Computed values

Task: estimate the r2SCAN result for tetragonal La2SbO (space group P4/nmm).
Answer: resistivity–mean free path product 22.3 10⁻¹⁶ Ω m², best-axis ρλ product 16.0 10⁻¹⁶ Ω m², (ρλ)_max (worst axis) 106.6 10⁻¹⁶ Ω m² and current spin polarization P (majority minus minority) 0.00 %

Task: estimate the derived from AMSET without the carriers' screening of phonons (r2SCAN's bands fitted to HSE06's, with spin-orbit coupling), and from the phonons' Boltzmann equation (r2SCAN+rVV10) result for rhombohedral CdAlBiTe (space group R3m).
Answer: figure of merit zT at 600 K and optimal hole doping, with κ_l scaled from its 300 K value 0.219

Q: What does Boltzmann equation in r2SCAN give for orthorhombic ordered Sn0.875Ge0.125O2 (space group Immm)?
A: The κ_ph anisotropy ratio (max/min, 300 K, r2SCAN-BTE) is 1.18, the smallest eigenvalue of the κ_L tensor at room temperature (r2SCAN-BTE) is 24.66 W/(m·K), the mean fractional phonon linewidth at room temperature from r²SCAN Boltzmann transport calculations is 0.90 % and the average lattice thermal conductivity at room temperature from the Boltzmann transport equation with r2SCAN is 26.36 W/(m·K).

Q: What does r2SCAN, for the best-conducting or the mean polarisation give for Ni6ZnSn (space group Fm-3m) (remark: above a zero of ε1 at 0.45 eV that is too damped to count)?
A: The first plasmon energy E_p (best-conducting or mean polarisation) is 16.46 eV.

Q: What does r2SCAN give for Y2TiN3 (space group I4/mmm)?
A: The formation energy from the elements is -1.8 eV atom⁻¹.

Q: What does a calculation of effective masses (r2SCAN on HSE06's structure, without spin-orbit coupling) give for orthorhombic KTlBr4 (space group Pnna)?
A: The energy separation between the CBM and the opposite-spin conduction band edge is 0.00 eV, the energy of the next band above the CBM at the same k-point, relative to the CBM is 0.19 eV, the minimum splitting between the top two valence bands near the VBM is 0.00 eV, the lowest hole effective mass in any crystal direction is 4.65 mₑ, the m_h* along the heaviest direction is 16.05 mₑ and the energy separation between the VBM and the opposite-spin valence band edge is 0.00 eV.

Q: What does r2SCAN give for the (013) facet of orthorhombic ZrFeCo (space group Imma)?
A: The electron work function is 4.0 eV.

Q: What does r2SCAN give for the (10-10) facet of hexagonal Ni2NbGa (space group P63/mmc)?
A: The E_surf is 2.4 J/m2.

Q: What does r2SCAN give for tetragonal AgHg2GaSe4 (space group I-42m)?
A: The cell volume per atom is 27 A^3/atom.

Task: estimate the r2SCAN result for trigonal Co5Al6 (space group P-3m1).
Answer: largest atomic magnetic moment 0.71 Bohr magnetons, μ_0M 0.00 T, unsigned degree of spin polarisation at E_F 0.00 % and ferromagnetic stabilization energy relative to the lowest competing magnetic order -6 meV per magnetic atom

Task: estimate the r2SCAN, from the optical spectrum result for cubic Y3Te3S (space group I4132).
Answer: plasma frequency of the Drude term 2.40 eV

Q: What does Meep, on r2SCAN give for triclinic CuNi3O6 (space group P-1) (gap: HSE06, wavelength: 248, period: 100, width: 30, height: 150)?
A: The extinction ratio of the wire-grid polariser at a wavelength of 248 nm is 17.6 dB and the WGP transmission T (λ = 248 nm) is 42 %.

Task: estimate the r2SCAN+U result for monoclinic CuMnO2 (space group C2/m).
Answer: wavenumber of the lowest optical phonon at the Γ point 120 cm^-1

Task: estimate the HSE06 result for tetragonal lithium calcium germanate (space group I-42m).
Answer: calculated minimum vertical gap between the valence and conduction bands 6.23 eV, D_calc 3.63 g/cc and E_compound − E_competing phases -4 meV/atom

Q: What does self-consistent phonons (a learned potential corrected by r2SCAN+rVV10, on DFT's structure as the potential relaxed it when warm) give for monoclinic SiSeS (space group C2/m) (temperature: 300)?
A: The onset temperature of phonon stability (SCPH, ML potential corrected to r²SCAN) is 0.0 K and the lattice anharmonicity σ at room temperature (SCPH with an r²SCAN-corrected force field, zero-point effects omitted) is 0.21.

Task: estimate the revTPSS result for tetragonal UAlGe2 (space group P4/mmm).
Answer: magnetic moment per atom 0.0 μB/atom